Q: What does r2SCAN+rVV10 give for Er_W in 2H-WSe2 (remark: the spin is unsure)?
A: The number of unpaired electrons outside 4f shells in charge state -2 is 1 and the number of unpaired electrons outside 4f shells in charge state -3 is 0.0.